Calculated properties

When orthorhombic PtGeSe (010) deposited on monoclinic gallium oxide (100), coincidence cell 2 is calculated with r2SCAN+rVV10, the work of separation is 0.430 J/m², the shortest distance across is 2.86 Å and the interface dipole is -0.417 eV.

When rock-salt holmium monosulfide (100) deposited on hexagonal ruthenium (101̄0) is calculated with r2SCAN+rVV10, the work of separation is 2.77 J/m², the shortest distance across is 2.48 Å and the contact potential is -2.47 eV.

When tetragonal barium hydride iodide (001) deposited on tetragonal Ba₄As₂O (001) is calculated with r2SCAN+rVV10, the work of separation is 0.222 J/m², the shortest distance across is 3.67 Å and the interface dipole is 0.101 eV.

When tetragonal InPS₄ (100) deposited on rock-salt magnesium oxide (100) is calculated with r2SCAN+rVV10, the work of separation is 0.229 J/m², the shortest distance across is 2.83 Å and the interface dipole is 0.0781 eV.

We ran r2SCAN+rVV10 on Ti(0001) on La2O3(0001) (A-type sesquioxide structure) and found that its spacing is 1.19 Å.

We ran a dielectric-dependent hybrid with spin–orbit coupling on the SrZr₀.₅Sn₀.₅O₃/LaAl₀.₅Sc₀.₅O₃ heterojunction, strained to BaTiO₃ (001) and found that its hole barrier from the first layer into the second is -0.656 eV, its computed first layer's gap is 6.77 eV and its computed second layer's gap is 6.23 eV.

We ran r²SCAN on Cu₂₇Ag₁₃ (P1) and found that its net moment is 0.0 μB per atom.

When tetragonal Bi₂OS₂ (001) deposited on cubic strontium titanate (100), coincidence cell 2 is calculated with r2SCAN+rVV10, the work of separation is 0.497 J/m², the shortest distance across is 2.86 Å and the interface dipole is -0.0261 eV.

When C2/m In2Si2O7(110) on P-3m1 HfSe2(0001) is calculated with r2SCAN+rVV10, the work of separation is 0.363 J/m², the shortest distance across is 2.96 Å and the interface dipole is 0.699 eV.

When F-43m InSb(110) on Fm-3m SnTe(100), fit 2 is calculated with r2SCAN+rVV10 with HSE06 band edges, the valence offset (film less substrate) is -0.261 eV and the conduction offset (film less substrate) is -0.426 eV.

When a (001)-oriented surface of Mn₆GeSi (P4/mmm) is calculated with r²SCAN, the surface energy is 1.8 J/m².

We ran r2SCAN+rVV10 on cubic scandium monosulfide (100) deposited on orthorhombic calcium manganite (010) (remark: this method failed a lab check: work of separation) and found that its work of separation is 5.00 J/m².

When orthorhombic dimolybdenum carbide (010) on rhombohedral magnesium cyanamide (011̄2) is calculated with r2SCAN+rVV10 with HSE06 band edges (remark: this method failed a lab check: a barrier's change between two metals on one substrate), the electron barrier is 1.98 eV and the hole barrier is 3.05 eV.

We ran HSE06 with spin–orbit coupling on the In₀.₂₅Al₀.₆₂₅Ga₀.₁₂₅As₀.₂₅P₀.₇₅/InGaAs (In content 31.25%) heterojunction, strained to In₀.₅₆₂₅Al₀.₄₃₇₅P (001) and found that its electron barrier from the first layer into the second is -0.387 eV, its hole barrier from the first layer into the second is -0.693 eV, its computed first layer's gap is 1.93 eV and its computed second layer's gap is 0.849 eV.

We ran r2SCAN+rVV10 with HSE06 band edges on rhombohedral aluminum fluoride (011̄2) on cubic lead selenide (100) and found that its valence offset (film less substrate) is -9.18 eV and its conduction offset (film less substrate) is 1.26 eV.

When Nb(110) on HfO2(101) (tetragonal zirconia structure) is calculated with r2SCAN+rVV10, the spacing is 1.38 Å.